{"compound": "Cs2TaOCl5", "space_group": "I4mm", "method": "DFT (r2SCAN)", "lowest optical phonon frequency at Γ (imaginary shown as negative) [cm⁻¹]": 15.15, "average ε_∞": 2.736, "directionally averaged long-wavelength refractive index": 1.654, "birefringence Δn (n_e − n_o)": -0.046}
{"compound": "InAl2P2Sb", "space_group": "I-4m2", "method": "DFT-PBEsol", "lowest optical phonon frequency at Γ (imaginary shown as negative) [cm⁻¹]": 66.11}
{"compound": "In2Ga3Sb2As3", "space_group": "Imm2", "method": "DFT-PBEsol", "lowest optical phonon frequency at Γ (imaginary shown as negative) [cm⁻¹]": 36.07}
{"compound": "InAl4SbAs4", "space_group": "R3m", "method": "hybrid DFT (HSE06)", "lowest optical phonon frequency at Γ (imaginary shown as negative) [cm⁻¹]": 40.44}